First-principles data

rhombohedral Mg2YCu2Ge2 in R-3m, Si replacing Ge, 1 in 14 | PBEsol | substitutional energy -0.01 eV
Ni2GeO4 in Fd-3m, B substituting for Ge, 1 in 4 | vdW-DF2 | substitutional energy 0.19 eV
cubic Sr2ZrGeO6 in Fm-3m, Sn replacing Ge, 1 in 4 | PBEsol | substitutional energy 1.03 eV
orthorhombic NbPt2 in Immm, In replacing Nb, 1 in 9 | PET-MAD-S 1.6 (machine-learned potential) | substitutional energy 1.32 eV
monoclinic Cs4HCl2Br in P2/m, Rb replacing Cs (next to 2 Br, 3 Cl and 1 H), 1 in 16 | vdW-DF (remark: doubtful: it includes the strain energy of another functional's geometry) | substitutional energy 0.16 eV
rhombohedral Ti2PtNiSi2 in R3m, Y replacing Ti (10-fold site), 1 in 8 | r²SCAN+SOC (remark: doubtful: it includes the strain energy of another functional's geometry) | substitutional energy 0.88 eV
bixbyite In2O3, As replacing In (site 1 of 2), 1 in 16 | HSE06 (remark: doubtful: it includes the strain energy of another functional's geometry) | substitutional energy 2.72 eV
orthorhombic CaAuAl2 in Cmcm, Zn replacing Al, 1 in 16 | r2SCAN | substitutional energy 0.28 eV
ZrSnPt3Se10 in P3m1, Bi substituting for Se (site 7 of 10), 1 in 30 | PET-MAD-S 1.6 (machine-learned potential) (remark: doubtful: it includes the strain energy of another functional's geometry) | substitutional energy 0.36 eV
orthorhombic YPt5Pd2 in Pbam, Au replacing Pd, 1 in 8 | HSE06 | substitutional energy 0.25 eV
triclinic H3Sn2PCO3Cl2 in P-1, N replacing C, 1 in 4 | r²SCAN+rVV10 | substitutional energy 1.24 eV
B2 CoAl in Pm-3m, Ni substituting for Co, 1 in 16 | AM05 (remark: doubtful: it includes the strain energy of another functional's geometry) | substitutional energy 0.07 eV
tetragonal FeCo2InN in P4/mmm, O replacing N, 1 in 6 | PBEsol | substitutional energy -0.29 eV
trigonal CoAl5 in P-3m1, Ge replacing Al (site 2 of 3), 1 in 20 | r2SCAN (remark: doubtful) | substitutional energy 0.62 eV
tetragonal ordered Ba0.5Sr0.5RuO3 in I-42m, Sb replacing Ru, 1 in 6 | PBEsol (remark: doubtful) | substitutional energy -1.03 eV
tetragonal ScHfIr2 in P4/mmm, Ag replacing Ir, 1 in 16 | PBEsol | substitutional energy 1.57 eV
monoclinic Pb4SnS3Se2 in Cm, Bi replacing Se (next to 6 Pb), 1 in 6 | r2SCAN | substitutional energy 2.46 eV
karrooite (MgTi2O5) in Cmcm, Se substituting for O (next to 1 Mg and 3 Ti), 1 in 30 | HSE06 | substitutional energy 6.11 eV
6R-TaSe2, Co replacing Ta (site 2 of 2), 1 in 8 | r2SCAN (remark: doubtful: it includes the strain energy of another functional's geometry) | substitutional energy 2.31 eV
tetragonal ZrVN2 in I41/amd, Co replacing vanadium, 1 in 8 | TM (remark: not the ground state; doubtful: it includes the strain energy of another functional's geometry) | substitutional energy 2.01 eV
tetragonal ZrTa2Si2 in P4/mbm, Ti replacing Zr, 1 in 6 | r²SCAN+SOC | substitutional energy -0.07 eV
BaHg2 in Imma, Au substituting for Hg, 1 in 16 | PBEsol | substitutional energy 0.05 eV
tetragonal CaScSe2 in P4/mmm, Na replacing Ca, 1 in 8 | r2SCAN | substitutional energy 0.86 eV
triclinic Cd5ZnS4Se2 in P1, Br replacing S (site 1 of 4), 1 in 8 | PBEsol | substitutional energy 0.86 eV